First-principles data

According to LDA, ZrSe2Cl2 (#12) (remark: doubtful: it includes the strain energy of another functional's geometry) has a formation enthalpy of -1.5 eV per atom. At the MACE-MPA-0 (machine-learned potential) level, Ca4AsSbO (#107) shows a formation enthalpy of -1.7 eV per atom. At the SCAN+rVV10 level, RbGaTe2 (#140) shows a formation enthalpy of -0.8 eV per atom. According to WC, CaAgCu4 (#216) has a formation enthalpy of -0.1 eV per atom. At the rSCAN level, MgLaCu2Zn2 (P-3m1) (remark: doubtful: it includes the strain energy of another functional's geometry) shows a formation enthalpy of -0.2 eV per atom. At the r2SCAN level, Sn2S5 (#12) shows a formation enthalpy of 0.0 eV per atom. At the PBEsol level, VRh (#221) shows a formation enthalpy of -0.2 eV per atom. In experiments on ZnTiO3 (R-3), the formation enthalpy is -309.1 kcal/mol, or -2.681 eV/atom (298 K). At the SevenNet-0+D3(BJ) (machine-learned potential) level, zinc metatitanate (ZnTiO3) (#36) shows a formation enthalpy of -2.4 eV per atom.